Calculated properties

According to r2SCAN0, K2Ba2TeO6 [C2/c] has a magnetic moment of 0.00 μB per atom.
At the HSE level, LiB6C [Amm2] shows a magnetic moment of 0.00 μB per atom.